According to r2SCAN+rVV10, PoSe2 (space group R-3m, #166) (uniaxial strain ∥ [1-100]: +2%) has an energy relative to the unstrained cell of 2.280 meV/atom and a uniaxial stress, positive in tension of 1.278 GPa.

At the CHGNet 0.3.0 (machine-learned potential) level, ZrTiTa12W2 (space group Fm-3, #202) (uniaxial strain ∥ [110]: +3%) shows an energy relative to the unstrained cell of 3.833 meV/atom and a uniaxial stress, positive in tension of 2.221 GPa.

At the r2SCAN meta-GGA level, zircon-type LuVO4 (space group I41/amd) (-0.5% uniaxial strain along [110]) shows an energy relative to the unstrained cell of 0.177 meV/atom and a uniaxial stress, positive in tension of -0.425 GPa.

At the MACE-MPA-0 (machine-learned potential) level, MoB (space group I41/amd, #141) (uniaxial strain ∥ [001]: -1.5%) shows an energy relative to the unstrained cell of 2.847 meV/atom and a uniaxial stress, positive in tension of -5.918 GPa.

At the r2SCAN meta-GGA level, Y3ZrRh4 (space group P4/mmm, #123) ((001) biaxial strain, ε = +2%) (remark: doubtful) shows an energy relative to the unstrained cell of 10.01 meV/atom.

According to PET-OMat-S+D3(BJ) (machine-learned potential), Sc2CI2 (space group P-3m1, #164) ((0001) biaxial strain, ε = -1.5%) has an energy relative to the unstrained cell of 5.781 meV/atom and a mean in-plane stress, positive in tension of -2.803 GPa.

At the EAM (force field) level, PtNi2Cu3 (space group Amm2, #38) (under +2.25% shear between [001] and [100]) shows an energy relative to the unstrained cell of 0.816 meV/atom and a shear stress of 0.998 GPa.

At the HSE06 hybrid DFT level, CoNi4Cu3 (space group P2/m, #10) ((001) biaxial strain, ε = +2%) (remark: doubtful) shows an energy relative to the unstrained cell of 7.624 meV/atom and a mean in-plane stress, positive in tension of 4.863 GPa.